a vacuum-separated ZrO2 (001) slab containing 6 cation planes and constructed from the non-centrosymmetric orthorhombic structure (space group Pca2_1) (polar axis c, 1×2 cell, with 2 × (OH⁻ added on the positive face and H⁺ added on the negative face), doped with 1 N for O and 1 F for O per 53 Å² cell, dopants in the outermost cation layer at the polarization's positive face) was studied in LDA on r2SCAN+rVV10 geometries (remark: the same calculation in r2SCAN+rVV10 missed its lab check; includes a lasting rearrangement of the host), where its seg. energy w.r.t. film centre (negative = favourable) equals -1.367 eV per N.